Computed values

m-HfO2, substitutional S on the O site adjacent to interstitial Cu, charge +2, spin 1/2, on the O site with 3 Hf at a mean 2.08 Å, about C1 symmetry, nucleus: Hf with 7 O at 2.04 to 2.20 Å, 3.0 Å from the atom with the most spin
functional: HSE06
remark: hardly checked against measurements for such a metal; the isotropic part lacks core polarization
isotropic ¹⁷⁷Hf hyperfine coupling a: -3.46 MHz
axial ¹⁷⁷Hf hyperfine coupling b (A∥ = a + 2b): 0.28 MHz